First-principles data

* tetragonal NiReSbO<sub>6</sub> [P4<sub>2</sub>nm]: r²SCAN density 7.81 g/cm^3, cohesive energy (E<sub>coh</sub>) 5.04 eV atom⁻¹, Fermi-level density of states 0.054 per eV per atom